r²SCAN+rVV10//rev-vdW-DF2 gives the reaction Rh(acac)3(g) + 12 O2(g) → Rh(s) + 15 CO2(g) + 21/2 H2(g) (acac: acetylacetonate) (remark: this method missed its lab check, putting depositions too far uphill) a ΔE_el for the reaction of -43.39 eV, a Gibbs free energy of reaction at 200 °C and 1 bar partial pressure of each gas of -52.41 eV, a Gibbs free energy of reaction at 300 °C and 1 bar partial pressure of each gas of -53.91 eV and a Gibbs free energy of reaction at 400 °C and 1 bar partial pressure of each gas of -55.45 eV.

r²SCAN + T-matrix and Boltzmann transport predicts that a substitutional S atom in cubic C (carbon) (Fd-3m, No. 227) (N_defect = 1E+20 cm-3, zero defect charge) (remark: this method missed its lab check) has a mean phonon-defect scattering rate τ⁻¹ at a frequency of 4 THz of 2.2 ns⁻¹, a mean phonon-defect scattering rate τ⁻¹ at a frequency of 6 THz of 22 ns⁻¹, a mean phonon-defect scattering rate τ⁻¹ at a frequency of 8 THz of 300 ns⁻¹, a mean phonon-defect scattering rate τ⁻¹ at a frequency of 12 THz of 350 ns⁻¹, a mean phonon-defect scattering rate τ⁻¹ at a frequency of 16 THz of 240 ns⁻¹ and a mean phonon-defect scattering rate τ⁻¹ at a frequency of 24 THz of 130 ns⁻¹.

DFT (PBEsol) gives 4-atom Cu cluster on the clean buckled-dimer Si(100)-p(2×2) surface (most stable structure located, not reacted with the substrate) (remark: the same calculation in r2SCAN+rVV10 missed its lab check) an energy gain per atom on clustering of isolated adatoms (positive if clustering is favorable) of 0.24 eV, a formation energy per atom relative to the bulk metal of 0.53 eV, an average binding energy per atom of the supported cluster, free-atom reference (positive = bound) of 3.55 eV and an energy cost of dividing into two surface-bound clusters with 2 and 2 atoms of 0.59 eV.

r²SCAN+rVV10 gives the ligand transfer F* + AlCl(CH3)2 → CH3* + AlFCl(CH3), which hands CH3 to a top Sc atom (originally bonded to 5 F) on fivefold site of ScF3(100) (1.62 nm² surface cell) a zero-point vibrational energy correction to the barrier from the adsorbed state of 0.00 eV, a change in zero-point energy from the separated reactants to the transition state of 0.03 eV and a ΔZPE of adsorption before reaction of 0.03 eV.